Computed values

| formula | symmetry | case | method | remark | energy of substitution [eV] |
|---|---|---|---|---|---|
| HgSbAs | P3m1 | Si substituting for Sb, 1 in 9 | optB86b-vdW | doubtful: it includes the strain energy of another functional's geometry | 0.37 |
| TiNbWCo9 | Amm2 | substitutional iridium on the cobalt site (next to 8 Co, 2 Nb and 2 W), substituted fraction x = 1/18 | HSE06 | - | -1.19 |
| HfTaVSi6 | P2 | As substituting for Si (next to 1 Hf, 5 Si, 1 Ta and 3 V), 1 in 24 | r²SCAN | - | 0.25 |
| NaAlPb2O6 | R3 | Li substituting for Na, 1 in 4 | AM05 | doubtful: it includes the strain energy of another functional's geometry | -0.59 |
| In2Ga2S3Te | P3m1 | Br substituting for S (site 1 of 3), 1 in 12 | r2SCAN+D3(BJ) | doubtful | 0.94 |
| Cd4Hg3Te7 | C2 | substitutional vanadium on the cadmium site (site 3 of 4), substituted fraction x = 1/8 | SevenNet-0 (machine-learned potential) | - | 0.89 |
| Cu2ZnO4 | R3m | substitutional aluminum on the zinc site (6-fold site), substituted fraction x = 1/4 | SevenNet-0 (machine-learned potential) | - | -5.15 |
| MoCo6Al | P-6m2 | Ni substituting for Co (site 2 of 2), 1 in 18 | SOGGA | doubtful: it includes the strain energy of another functional's geometry | -0.19 |
| In5GaP2Sb4 | Pmm2 | Mg substituting for In (site 4 of 5), 1 in 10 | SevenNet-l3i5 (machine-learned potential) | - | -0.47 |
| Zn2SiO4 phase II | - | substitutional arsenic on the silicon site, substituted fraction x = 1/6 | LDA | doubtful: it includes the strain energy of another functional's geometry | 6.31 |
| ScIrGa | Pnma | substitutional germanium on the gallium site, substituted fraction x = 1/8 | PBEsol | - | -0.19 |
| Mg7Sn | I4/mmm | substitutional indium on the tin site, substituted fraction x = 1/9 | optB88-vdW | doubtful: it includes the strain energy of another functional's geometry | 0.23 |